DFT results

compound & symmetry & functional & remark & result \\
\hline
Sc₈CoIr & P-1, no. 2 & LDA & doubtful: it includes the strain energy of another functional's geometry & Sc₄Co–Sc₄Ir mixing energy (I4/m endmembers as reference) 0.454 meV per atom \\
CaSn3PbS5 & Imm2 & PET-MAD-S 1.6 (machine-learned potential) & - & atomic volume 25 Å³/atom \\
Ca₂AgAlS₄ & I-42m, no. 121 & r2SCAN & - & heat of formation -1.5 eV per atom \\
ZrPt₂In & Pmmm, no. 47 & r2SCAN & - & heat of formation -0.9 eV per atom \\